{"compound": "a Σ11(113) grain boundary in Cu with C in hole 1 and O for its roomy atom and its tight atom taken out, in a 4-fold cell", "method": "PET-MAD (a learned potential)", "segregation energy per point defect [eV]": -0.495, "EGB [J/m2]": 0.23, "grain boundary excess volume [Å]": 0.683}
{"compound": "Σ9(221) boundary in copper with one carbon atom in interstice 1 and another replacing the host atom at the spacious site", "method": "LDA (SIESTA, on a learned potential's structure, single-ζ)", "RA product [fΩ m²]": 1.053}
{"compound": "O2 on Pd(111) with no preadsorbed species", "method": "PET-MAD (a learned potential)", "O2 dissociation barrier [eV]": 0.00, "energy change on dissociative chemisorption of O2 [eV]": -4.36}
{"compound": "a (10-14) grain boundary in Ru with its roomy atom taken out and its tight atom taken out", "method": "r2SCAN (our DFT code, on a learned potential's structure, coarse mesh)", "segregation energy per point defect [eV]": -1.50, "EGB [J/m2]": 3.47}
{"compound": "chemisorbed O on 1 ML of Ag on Rh-covered Al(111) strained by -4.5%", "method": "PET-MAD (a learned potential)", "O adsorption energy at 1/4 ML coverage [eV]": -0.975, "E_ads(O) from 1/4 to 1/2 ML [eV]": 0.412, "ΔE_ads(O, 1/2 → 1 ML) [eV]": 1.58, "perpendicular O vibrational frequency at 1/4 ML [cm⁻¹]": 446}
{"compound": "Ir Σ17(530) grain boundary", "method": "LDA (CP2K, on a learned potential's structure)", "RA product [fΩ m²]": 0.5592}
{"compound": "Σ5(310) boundary in molybdenum with C occupying interstice 1 and S occupying interstice 2", "method": "PET-MAD (a learned potential)", "segregation energy per point defect [eV]": -2.13, "grain boundary excess volume [Å]": 1.05}
{"compound": "B for Ge in plane 1 (site 4, with 5 Ti, 1 Ge and 1 Si as neighbours) at a contact of amorphous Ti0.62(Si,Ge)0.38 on Si0.5Ge0.5, sample 4", "method": "PET-MAD (a learned potential, unrelaxed)", "E_seg (bulk → site) [eV]": -0.476}